DFT results

According to HSE06, MgNbZn2 (110) (space group P4/mmm) (6.2 Å slab) (remark: doubtful) has a D(E) averaged from about 0.2 eV below to about 0.2 eV above EF of 0.297 states/eV per atom.
At the r2SCAN+D3(BJ) level, the (100) surface of MgCuZn2Se4 (space group I-42m) (5.6 Å film) shows a D(E) averaged from about 0.2 eV below to about 0.2 eV above EF of 0.391 states/eV per atom.
At the r2SCAN level, Hf4NiGe4 (110) (space group C2/m) (6.9 Å slab) shows a D(E) averaged from about 0.2 eV below to about 0.2 eV above EF of 0.683 states/eV per atom.
At the HISS level, Zr6N2O (001) (space group Pnnm) (19.5 Å slab) shows a D(E) averaged from about 0.2 eV below to about 0.2 eV above EF of 0.411 states/eV per atom.
According to rMS-RPBEl, B19 MoPt (110) (7.0 Å slab) has a D(E) averaged from about 0.2 eV below to about 0.2 eV above EF of 1.032 states/eV per atom.
According to GAM, the (110) surface of Rh4PtGa5 (space group P4/mmm) (8.3 Å film) has a D(E) averaged from about 0.2 eV below to about 0.2 eV above EF of 0.459 states/eV per atom.
According to r2SCAN, Ni3AgSn3 (space group Cm) has a D(E) averaged from about 0.2 eV below to about 0.2 eV above EF of 0.492 states/eV per atom.
At the r2SCAN+SOC level, Zr5C4 (space group R-3m) shows a D(E) averaged from about 0.2 eV below to about 0.2 eV above EF of 0.405 states/eV per atom.
At the BLYP level, ordered Sb2Se1.5Te1.5 (100) (space group Immm) (8.5 Å slab) (remark: doubtful) shows a D(E) averaged from about 0.2 eV below to about 0.2 eV above EF of 0.388 states/eV per atom.
According to HSE06, Y2Co2Zn (100) (space group Immm) (6.1 Å slab) has a D(E) averaged from about 0.2 eV below to about 0.2 eV above EF of 0.600 states/eV per atom.
According to HSE06, a (110) film of Pd8Cu (about 12 Å thick ({100} on the underlying cubic axes)) has a D(E) averaged from about 0.2 eV below to about 0.2 eV above EF of 0.791 states/eV per atom.
According to r2SCAN, Ti4CuGa5 (space group P4/m) has a D(E) averaged from about 0.2 eV below to about 0.2 eV above EF of 0.568 states/eV per atom.
At the HSE12s level, YZr2Ga (110) (space group Cmcm) (12.5 Å slab) shows a D(E) averaged from about 0.2 eV below to about 0.2 eV above EF of 0.843 states/eV per atom.
According to r2SCAN+SOC, Hf6CuZn5 (001) (space group Immm) (6.9 Å slab) has a D(E) averaged from about 0.2 eV below to about 0.2 eV above EF of 0.980 states/eV per atom.
At the PBEsol level, TiIrGe (001) (space group Pnma) (14.7 Å slab) shows a D(E) averaged from about 0.2 eV below to about 0.2 eV above EF of 0.771 states/eV per atom.
At the LDA level, CoGa2Al6 (001) (space group Immm) (12.5 Å slab) shows a D(E) averaged from about 0.2 eV below to about 0.2 eV above EF of 0.420 states/eV per atom.